Simulation summary

transition-state theory on optB88-vdW//r2SCAN+rVV10 run on bare Cu(100), reaction HfCp(NMe2)3 → C11H22HfN3* + H* (by C-H scission; HfCp(NMe2)3 = (cyclopentadienyl)tris(dimethylamido)hafnium), 1.01 nm² cell, gas at 10 Pa (remark: r2SCAN+rVV10 missed its lab check on sticking probabilities; crowded by its periodic images; the adsorbed molecule has a nearly broken bond) finished: Arrhenius activation energy of the reaction from the adsorbed state (250 °C) = 1.17 eV, log10 of the rate constant of the reaction from the adsorbed state in s⁻¹ (250 °C) = -0.9
transition-state theory on optB88-vdW//r2SCAN+rVV10 run on pristine Ru(10-10), reaction HfCl4 → HfCl3* + Cl* at a full inhibitor layer of aniline (bound by aniline → C6H6N* + ½ H2; 3.3 per nm²), less one molecule per cell,, 0.92 nm² surface unit cell, gas-phase pressure of 10 Pa (remark: not checked against measurements; its electronic state is in doubt; r2SCAN+rVV10's magnetism here may be an artefact; with estimated vibrations) finished: Arrhenius activation energy of the reaction from the adsorbed state (250 °C) = 0.49 eV, log10 of the rate constant of the reaction from the adsorbed state in s⁻¹ (250 °C) = 8.4, log10 of the reverse rate constant in s⁻¹ (250 °C) = 3.4, log10 of the forward rate per site in s⁻¹, ignoring the reverse reaction (250 °C) = 4.1
transition-state theory on rev-vdW-DF2//r2SCAN+rVV10 run on TiN(111) capped by 1 ML O in the next-layer N positions, with one in three O bearing H, reaction C5H13O3Si* + H2O → C5H14O3Si + OH* at a full inhibitor layer of trimethoxy(propyl)silane (bound by Si(nPr)(OMe)3 + H* → SiC5H13O2* + CH4O; 1.8 per nm²), 1.62 nm² surface unit cell, gas-phase pressure of 10 Pa (remark: r2SCAN+rVV10 missed its lab check on layers' densities and losses; a higher saddle may lie on the way) finished: Arrhenius activation energy of the reaction from the adsorbed state (250 °C) = 2.39 eV, log10 of the rate constant of the reaction from the adsorbed state in s⁻¹ (250 °C) = -10.8, log10 of the reverse rate constant in s⁻¹ (250 °C) = -9.3, log10 of the reaction probability per collision (250 °C) = -21.0
transition-state theory on optB88-vdW//r2SCAN+rVV10 run on amorphous HfO2 with 6.7 OH per nm², reaction Hf(NMe2)4 → HfC8H24N4(H)* (in which the surface's O-H bond parts, with what it took from the surface in brackets; Hf(NMe2)4 = tetrakis(dimethylamido)hafnium) at a full inhibitor layer of 1-hexyne (bound by BuCCH + OH* → C6H9* + H2O; 5.0 per nm²), less one molecule per cell,, 1.19 nm² cell, gas at 10 Pa (remark: not checked against measurements; from a constrained structure, not a true saddle; one patch of a glass that a learned potential made; the top may be a constrained point on the way into the layer; with estimated vibrations) finished: Arrhenius activation energy of the reaction from the adsorbed state (250 °C) = 0.56 eV, log10 of the rate constant of the reaction from the adsorbed state in s⁻¹ (250 °C) = 2.1, log10 of the reverse rate constant in s⁻¹ (250 °C) = 9.1, log10 of the forward rate per site in s⁻¹, ignoring the reverse reaction (250 °C) = -3.0
transition-state theory on optB88-vdW//r2SCAN+rVV10 run on amorphous SiO₂ surface with an OH density of 4.1 nm⁻², reaction O-H* + Hf(NMe2)4 → O-Hf(NMe2)3* + HNMe2 (Hf(NMe2)4 = tetrakis(dimethylamido)hafnium) at a full inhibitor layer of (dimethylamino)dimethyl(octyl)silane (bound by SiMe2(nOct)(NMe2) + H* → SiC10H23* + C2H7N; 2.8 per nm²), less one molecule per cell,, 1.45 nm² surface unit cell, gas-phase pressure of 10 Pa (remark: not checked against measurements; one patch of a glass that a learned potential made; the reference layer relaxed to a lower form; the slab has a lower form; with estimated vibrations) finished: Arrhenius activation energy of the reaction from the adsorbed state (250 °C) = 0.62 eV, log10 of the rate constant of the reaction from the adsorbed state in s⁻¹ (250 °C) = 2.9, log10 of the reverse rate constant in s⁻¹ (250 °C) = 2.8, log10 of the reaction probability per collision (250 °C) = -6.1
transition-state theory on r2SCAN+rVV10 run on pristine W(110), reaction Hf(MeCp)2Me(OMe) → C14H19HfO* + H* (by C-H scission; Hf(MeCp)2Me(OMe) = methoxo(methyl)bis(methylcyclopentadienyl)hafnium) at a full inhibitor layer of butanethiol (bound by BuSH → C4H9S* + ½ H2; 6.1 per nm²), less one molecule per cell,, 1.48 nm² surface unit cell, gas-phase pressure of 10 Pa (remark: not checked against measurements; an unconfirmed saddle; the reference layer relaxed to a lower form; with estimated vibrations) finished: Arrhenius activation energy of the reaction from the adsorbed state (250 °C) = 1.99 eV, log10 of the prefactor of the reaction from the adsorbed state in s⁻¹ (250 °C) = 10.7, log10 of the rate constant of the reaction from the adsorbed state in s⁻¹ (250 °C) = -8.5, log10 of the reverse rate constant in s⁻¹ (250 °C) = 8.1, log10 of the reaction probability per collision (250 °C) = -21.4
transition-state theory on r2SCAN+rVV10 run on Si(110):H with one Si–H bond per top-layer atom, reaction Ge2H6 → GeH2(GeH3)* + H* (opening one of the surface's Si-Si bonds), 1.25 nm² surface unit cell, gas-phase pressure of 10 Pa (remark: this method missed its lab check on sticking probabilities; a higher saddle may lie on the way; other bonds change too) finished: Arrhenius activation energy of the reaction from the adsorbed state (250 °C) = 2.33 eV, log10 of the prefactor of the reaction from the adsorbed state in s⁻¹ (250 °C) = 12.0, log10 of the rate constant of the reaction from the adsorbed state in s⁻¹ (250 °C) = -10.4, log10 of the reverse rate constant in s⁻¹ (250 °C) = -1.0, log10 of the forward rate per site in s⁻¹, ignoring the reverse reaction (250 °C) = -20.3
transition-state theory on rev-vdW-DF2//r2SCAN+rVV10 run on wurtzite-structure (B4) CoO(0001) with 5.7 bridging OH per nm², standing in for the native oxide of cobalt, reaction C2H5O* + H2O → EtOH + OH* at a full inhibitor layer of ethanol (bound by EtOH + OH* → C2H5O* + H2O; 5.7 per nm²), 1.40 nm² surface unit cell, gas-phase pressure of 10 Pa (remark: r2SCAN+rVV10 missed its lab check on layers' densities and losses; includes a rearrangement of the surface; the reference surface relaxed to a lower form; this method nearly closes the oxide's gap) finished: Arrhenius activation energy of the reaction from the adsorbed state (250 °C) = 0.59 eV, log10 of the rate constant of the reaction from the adsorbed state in s⁻¹ (250 °C) = 7.8
transition-state theory on HSE06-D3(BJ)//r2SCAN+rVV10 run on amorphous Si3N4 with 4.3 NH2 and 4.3 NH per nm², carrying the product of N-H* + WF6 → N-WF5* + HF, reaction WF5* + H2 → WHF4* + HF, 1.16 nm² cell, gas at 10 Pa (remark: not checked against measurements; its edge-sharing tetrahedra may be unusually reactive; one patch of a glass that a learned potential made; the precursor's own reaction is doubtful; the slab has a lower form) finished: Arrhenius activation energy of the reaction from the adsorbed state (250 °C) = 1.06 eV, log10 of the rate constant of the reaction from the adsorbed state in s⁻¹ (250 °C) = 1.7, log10 of the reverse rate constant in s⁻¹ (250 °C) = 10.8, Arrhenius activation energy of desorption of the gaseous product (250 °C) = 0.56 eV, log10 of the rate constant of desorption of the gaseous product in s⁻¹ (250 °C) = 9.6, log10 of the reaction probability per collision (250 °C) = -12.3
transition-state theory on optB88-vdW//r2SCAN+rVV10 run on hydroxylated monoclinic ZrO2(-111), with 4.5 bridging OH per nm², carrying the product of Ru(acac)2(CO)2 → Ru(acac)(CO)2* + acac*, reaction Ru(acac)(CO)2* + H2 → RuH(CO)2* + Hacac, 1.33 nm² cell, gas at 10 Pa (remark: not checked against measurements; a higher saddle may lie on the way; the precursor's own reaction is doubtful) finished: Arrhenius activation energy of the reaction from the adsorbed state (250 °C) = 1.39 eV, log10 of the rate constant of the reaction from the adsorbed state in s⁻¹ (250 °C) = -3.1, log10 of the reverse rate constant in s⁻¹ (250 °C) = 12.8, log10 of the reaction probability per collision (250 °C) = -15.5